Calculated properties

the aqueous conversion of [SrCl(H2O)7]⁺ (square antiprismatic, singlet) to [SrCl(H2O)5]⁺ (octahedral, singlet) (balanced by liquid water) was studied in ωB97M-V/SMD//B3LYP-D4 with no outer waters (remark: not checked against measurements), where its Gibbs energy change under standard-state conditions at 25 °C equals 5.9 kJ/mol.

One He atom in methyl-terminated OSG (SiCOH) with Me/Si ≈ 0.67 (Si27C18O45H54 cell) (lowest-energy interstitial site of one cell, centre 2.76 Å from the nearest pristine host atom, shortest contact with the host He···H 2.78 Å) was studied in rev-vdW-DF2 on r2SCAN+rVV10 geometries (remark: not checked against measurements; the glass is a bond-switching model), where its dissolution energy (referenced to the free gas, negative if favorable) equals -0.04 eV.

O interstitial defect in a low-density amorphous InGaZnO4 network (5.53 g cm⁻³) (at a site where it rests at charge 0 as a peroxide ion, with O bonded to Ga at 1.86 Å, and O bonded to Zn at 2.12 Å, Zn at 2.14 Å, In at 2.22 Å) was studied in DD-PBE0 (remark: a learned potential made the glass; not checked against measurements, and a related check on crystals missed; a single hole may be bound too weakly; one site in one model), where its (0/-) acceptor level below the conduction band equals 0.40 eV, its (-/2-) double acceptor level below the conduction band equals 1.85 eV, its acceptor ionization energy (0/-) equals 3.32 eV and its (-/2-) double acceptor level above the valence band equals 1.87 eV.

Within rev-vdW-DF2//r2SCAN+rVV10, the etch step (*Ge)(*Si)SiCl2 + HCl(g) → (*Si)SiCl3 + *GeH (HCl breaking the Si-Ge back bond; once the site has reacted with 1 Cl2) on Si0.5Ge0.5(100)-(2×1) slab with every dimer atom bonded to a single Cl (1.22 nm² supercell) (remark: r2SCAN+rVV10 missed its lab check on barriers; a lower path may exist; includes the strain of a crowded layer; one random arrangement of the alloy) is found to have an activation energy Ea, referenced to the adsorbed state of 1.64 eV, a transition-state energy relative to the separated reactants of 1.47 eV and an overall energy barrier (largest energy rise from any state to any later state) of 1.64 eV.

Within B3LYP-D4/C-PCM with no outer waters, the [Ru(CH3S)(H2O)5]²⁺ complex in water (octahedral, doublet, ligand bound by 1 thiol S; ligand, in any protonation state: methanethiolate) is found to have a bond length from Ru to the ligand's thiol S of 2.225 Å, a shortest Ru–O(aqua) bond length of 2.096 Å and a maximum Ru–O(water) bond length of 2.197 Å.

Within HSE06 on r2SCAN+rVV10 geometries, Ga_Zn at the 180° domain wall parallel to (10-10) in hexagonal wurtzite ZnO (zigzag IDB* wall, defect charge q = +1, A_wall = 101 Å² per defect, flat-wall switching path) (remark: not checked against measurements) is found to have a total barrier to moving the same area of domain wall with no defect present of 1.474 eV.

The reaction WF6 → WF5* + F* at a full inhibitor layer of aniline (bound by aniline → C6H6N* + ½ H2; 4.5 per nm²), less one molecule per cell, on clean (100) surface of TiN (lateral cell area 1.78 nm², under 10 Pa of gas) was studied in transition-state theory on optB88-vdW//r2SCAN+rVV10 (remark: not checked against measurements; from a constrained structure, not a true saddle; the adsorbed precursor is ionized, so this holds only at about one per cell; the rate leaves out the wait in a deeper state, so may be far too fast; the top may be a constrained point on the way into the layer; with estimated vibrations), where its log10 of the net rate per site in s⁻¹ at 250 °C, ignoring competing reactions equals 4.0, its log10 of the net rate per site in s⁻¹ at 400 °C, ignoring competing reactions equals 3.5 and its log10 of the net rate per site in s⁻¹ at 550 °C, ignoring competing reactions equals 3.1.

Within hybrid DFT (HSE06), silicon dangling bond with two Si neighbors and one O neighbor, near the interface of a ZrO2/SiO2 bilayer on Si(001) (at a depth of 0.5 Å in Si, measured from interface 4 between its lower (001) face and SiO2) (remark: one site in one model; this method failed its lab check) is found to have a defect level (+1/0) above EV of silicon of 0.26 eV, a (+1/0) charge transition level below the CBM of Si of 0.87 eV, a defect level (+1/0) above EV of a-ZrO2 of 3.55 eV, an energy from the +1/0 transition level up to the amorphous ZrO2 CBM of 1.51 eV, a defect level (+1/0) above EV of a-SiO2 of 4.02 eV and an energy from the +1/0 transition level up to the amorphous SiO2 CBM of 3.45 eV.

The aluminum vacancy in TaAl3 [I4/mmm] (Al site (2b) in the TiAl3-type structure) was studied in RPBE + dilute-defect thermodynamics (remark: not checked against measurements), where its effective E_f of the defect in stoichiometric material at low T equals 1.24 eV.

Within HSE06 (partly with r2SCAN force constants) + T-matrix and Boltzmann transport, hydrogen at an interstitial site in B4 ZnO (N_defect = 1e20 cm^-3, charge state +1, free-carrier scattering omitted) (remark: the same calculation in r2SCAN missed its lab check on dopants that give free carriers; the defect's scattering is probably a little low; rough, as an atom is too loosely held to be harmonic) is found to have a mean phonon relaxation rate due to defect scattering at 1.5 THz of 61 ns⁻¹, a mean phonon relaxation rate due to defect scattering at 2 THz of 120 ns⁻¹, a mean phonon relaxation rate due to defect scattering at 3 THz of 59 ns⁻¹ and a mean phonon relaxation rate due to defect scattering at 4 THz of 57 ns⁻¹.

gaseous Ca(tfac)2 (tfac: trifluoroacetylacetonato) was studied in PBE0-D3(BJ), where its permanent electric dipole moment equals 4.07 D, its HOMO level equals -7.27 eV, its computed E_gap (HOMO-LUMO) equals 5.15 eV, its zero-point vibrational energy equals 470.2 kJ/mol, its S°_298 equals 662 J/(mol K) and its harmonic wavenumber of the strongest infrared band equals 1680 cm^-1.

Within r2SCAN-D4/SMD//B3LYP-D4 with no outer waters and a literature proton hydration energy, aqueous dissociation ([Ru(C2HO4)(H2O)5]^2+ = [Ru(C2O4)(H2O)4]^+ + H2O + H^+) (ligand, in any protonation state: oxalate) (remark: the same calculation in ωB97M-V/SMD missed its lab check; the method's mean absolute error on like measurements is 4.0 log units) is found to have an ionisation constant pKa at 25 °C of -9.1.

Within DFT-LDA, antipolar orthorhombic (Pbca) ZrO2 with Ce on 6.25% of the cation sites (clamped to the polar phase's (001) plane at -1% biaxial strain, in its own lowest orientation, one quasi-random Zr30Ce2O64 cell) (remark: not checked against measurements) is found to have a computed E_gap (counting any defect levels) of 2.33 eV.

A Zn atom (bonded to 4 O; 3.16 Å from the defect) at interstitial H (charge -1; as a hydroxyl; nearest metals Ga at 2.4 Å, Zn at 2.4 Å, Zn at 2.7 Å, Zn at 3.1 Å and Zn at 3.2 Å) in amorphous ternary oxide containing gallium and zinc in a mole ratio of 1 to 1 was studied in DFT (r2SCAN) (remark: such values missed their lab check; a learned potential made the glass; metals trap two of the electrons, and in HSE06 such forms are almost never as stable as charge +1; includes a lasting rearrangement of the glass), where its zinc-67 quadrupolar coupling C_Q equals 12.7 MHz and its electric field gradient asymmetry parameter equals 0.51.

Within DD-r2SCAN, a substitutional phosphorus impurity at the nitrogen site in β-Si3N4 [P6_3/m] (3-fold Si-coordinated N site, mean distance 1.74 Å, total magnetic moment 1 μB for q = +1 and 0 μB for q = 0, metastable configuration for q = +1) (remark: one charge is never the lowest (negative U)) is found to have a generalised configuration coordinate offset ΔQ between the +1 and 0 charge states of 4.04 amu^½ Å and a largest shift in atomic position between the relaxed +1 and 0 charge states of 0.65 Å.

Within DFT (PBEsol), a surface step running in the [011] direction on the (100) facet with aluminum termination of AlRu [Pm-3m] (unreconstructed, one layer high, from the vicinal (3 -1 1) surface with terraces 6.3 Å wide, third lowest-energy edge termination in PBEsol at midway chemical potentials, whose least coordinated atom is Al with 7 neighbours, with 1 fewer Al atom per period than the crystal and its terraces would have, for the Al atom with 12 neighbours within 3.09 Å) is found to have a z − z_bulk (z along the outward normal of the vicinal surface) of -0.04 Å and an average change from bulk in the lengths of bonds to neighboring atoms of -0.7 %.

an overlayer of SiH on Si-terminated NbSi2(10-12) (supercell area of 1.53 nm²) was studied in rev-vdW-DF2 (remark: not checked against measurements), where its average formation energy per adsorbed species at 0.7 per square nanometre, relative to SiH4 and H2 in the gas phase equals -0.79 eV, its average formation energy per adsorbed species at 2.0 per square nanometre, relative to SiH4 and H2 in the gas phase equals -0.84 eV, its average formation energy per adsorbed species at 3.9 per square nanometre, relative to SiH4 and H2 in the gas phase equals -0.82 eV, its average formation energy per adsorbed species at 5.9 per square nanometre, relative to SiH4 and H2 in the gas phase equals -0.70 eV, its average formation energy per adsorbed species at 7.8 per square nanometre, relative to SiH4 and H2 in the gas phase equals -0.57 eV and its average formation energy per adsorbed species at 9.8 per square nanometre, relative to SiH4 and H2 in the gas phase equals -0.48 eV.

An F atom (bonded to In of the surface) of reacted XeF2 (split into Xe (with no bond to the surface), F (on P) and F (on In)) on bare InP (110) substrate (surface coverage 0.68 nm⁻²) was studied in r2SCAN on r2SCAN+rVV10 geometries (remark: other products may be lower), where its ground-state Bader charge of F equals -0.75 e, its Bader charge on core-ionised F, counting the hole's positive charge equals 0.00 e and its number of electrons gained by the adsorbate on core-hole formation from Bader analysis, which overestimates the charge transfer equals 0.24.

Within transition-state theory on optB88-vdW//r2SCAN+rVV10, the reaction O-H* + MoO2Cl2 → O-MoOCl2(OH)* on OH/H-terminated Si(100)-(2×1) (one of each per dimer, all OH on the same side of the dimer row) (lateral cell area 1.18 nm², under 10 Pa of gas) (remark: r2SCAN+rVV10 missed its lab check on sticking probabilities; a higher saddle may lie on the way; an unconfirmed saddle; from a constrained structure, not a true saddle; the product can fall back, so it assumes a further step that takes 1 s; with estimated vibrations) is found to have a log10 of the net rate per site in s⁻¹ at 150 °C, ignoring competing reactions of -2.9, a log10 of the net rate per site in s⁻¹ at 250 °C, ignoring competing reactions of -4.8, a log10 of the net rate per site in s⁻¹ at 350 °C, ignoring competing reactions of -6.3 and a log10 of the net rate per site in s⁻¹ at 450 °C, ignoring competing reactions of -7.4.

Within DFT (r2SCAN), an O atom (bonded to 1 In and 3 Zn; 2.72 Å from the defect) at an O vacancy (charge +2; the missing O was bonded to 4 Zn; nearest metals Zn at 2.4 Å, Zn at 2.5 Å, Zn at 2.5 Å, Zn at 2.6 Å and Zn at 2.8 Å) in amorphous In-Zn oxide (In:Zn = 1:3) (remark: not checked against measurements; a learned potential made the glass; without the cell's charged background, about 0.2 eV higher per unit of positive charge; with the core hole its sign may differ) is found to have an initial-state chemical shift of the O 1s binding energy from its mean in the defect-free film of 0.69 eV and an initial-state ΔBE(O 1s) vs. the same atom without the defect of 0.22 eV.

A substitutional strontium impurity at the silicon site in 4H-SiC [P6_3mc] (4H, Si(k) site, q = -2, free-carrier scattering neglected, directionally averaged) was studied in r2SCAN + T-matrix and Boltzmann transport (remark: this method missed its lab check on dopants that give free carriers; the defect's scattering is probably a little low; may not be converged in the phonon mesh), where its κph (T = 300 K, n_def = 1 × 10¹⁷ cm⁻³) equals 424 W/m·K, its lattice thermal conductivity at room temperature for a defect concentration of 1 × 10¹⁸ cm⁻³ equals 400 W/m·K, its κ_lat(300 K) at a defect concentration of 1×10¹⁹ cm⁻³ equals 308 W/m·K and its lattice thermal conductivity κL (300 K, 1e20 defects/cm³) equals 143 W/m·K.

A surface Ir atom (bonded to 9 Ir, and to C of the adsorbate; 0.1 Å above the adsorbate-free surface's top heavy atom; one of 2 alike) beside intact adsorbed C2H4 on clean Ir(111) (surface coverage 0.98 nm⁻²) was studied in r2SCAN ΔSCF on r2SCAN+rVV10 geometries, where its Ir 4f7/2 BE (vs. EF, one-point calibration to experiment) equals 60.43 eV, its Ir 4f7/2 BE shift from the substrate signal equals -0.38 eV, its Ir 4f7/2 BE shift from the substrate line (initial-state part only) equals -0.47 eV and its final-state (screening) contribution to the Ir 4f7/2 binding energy shift from the substrate line equals 0.09 eV.

CH3 on Cl-precovered Rh(111) (6.0 Cl/nm²) (supercell area of 1.01 nm²) was studied in RPBE//rev-vdW-DF2 (remark: the same calculation in rev-vdW-DF2 missed its lab check on clean surfaces), where its adsorbate binding energy (negative = attractive) equals -1.40 eV and its ΔE_ads relative to the clean surface (positive = weaker adsorption) equals 0.02 eV.

Within B2GP-PLYP-D3(BJ)//ωB97X-D3(BJ), the reaction Zn(O2CH)2(g) + e⁻ → Zn(O2CH)⁺(g) + O2CH⁻(g) + e⁻ (remark: not checked against measurements) is found to have a thermodynamic energy threshold E_thr at 0 K of 9.29 eV.